Simulation summary

compound & case & theory & remark & Co 2p3/2 core-level binding energy relative to E$_{F}$ (calibrated against one experimental peak) [eV] \\
\hline
bare (0001)-oriented cobalt surface & surface Co atom (bonded to 9 Co, and to 2 C of the adsorbate; 0.1 Å above the adsorbate-free surface's top heavy atom; one of 2 alike) beside intact adsorbed Pt(MeCp)Me3, 1.19 nm⁻² coverage & PBEsol ΔSCF on r2SCAN+rVV10 geometries & its lab check passed, but had no case like this; its calibration, in a metal, may not carry over; at best metastable, as a reacted form is lower; about the mean of a spin-split line & 778.19 \\